Simulation summary

La on Al's site next to Y on Al's site in α-Al2O3 (space group R-3c) (charge -1, spin 1/2, about C1 symmetry, nucleus: O with 3 Al at 1.80 to 2.00 Å and 1 La at 2.43 Å, 3.09 Å from the atom with the most spin) was studied in HSE06 hybrid DFT, where its integrated p spin density inside the atomic PAW sphere equals 0.014 electrons.
Within HSE06 hybrid DFT, the Y_Hf-H_i complex in ferroelectric orthorhombic HfO2 (charge -1, spin 1/2, about C1 symmetry, nucleus: O with 4 Hf at 2.12 to 2.25 Å and 1 H at 2.32 Å, 2.32 Å from the atom with the most spin) (remark: this charge is never the stable one; the electron may be partly the host's own) is found to have an integrated p spin density inside the atomic PAW sphere of 0.033 electrons.
The Ge_Al-N_i complex in AlN (charge +1, spin 1/2, about Cs symmetry, nucleus: N with 1 N at 1.34 Å and 3 Al at 1.85 to 2.22 Å, part of the defect, 1.34 Å from the atom with the most spin) was studied in HSE06 hybrid DFT, where its integrated p spin density inside the atomic PAW sphere equals 0.190 electrons.
Within HSE06 hybrid DFT, the Hf_Zr-O_i complex in m-O2Zr (charge -1, spin 1/2, about C1 symmetry, nucleus: O with 1 Hf at 2.05 Å and 2 Zr at 2.07 to 2.12 Å, 4.48 Å from the atom with the most spin) (remark: this charge is never the stable one) is found to have an integrated p spin density inside the atomic PAW sphere of 0.014 electrons.
Mg on B's site next to Mg on B's site in BN (space group F-43m) (charge 0, spin 1, about C2v symmetry, nucleus: N with 3 B at 1.51 to 1.53 Å and 1 Mg at 1.84 Å, 2.75 Å from the atom with the most spin, mean of 2 alike) was studied in HSE06 hybrid DFT (remark: probably depends on the cell's size), where its integrated p spin density inside the atomic PAW sphere equals 0.099 electrons.
Within HSE06 hybrid DFT, the Cd_Ga-Mg_Ga complex in GaN (charge 0, spin 1, about Cs symmetry, nucleus: N with 2 Ga at 1.92 Å, 1 Mg at 2.06 Å and 1 Cd at 2.21 Å, with the most spin) is found to have an integrated p spin density inside the atomic PAW sphere of 0.439 electrons.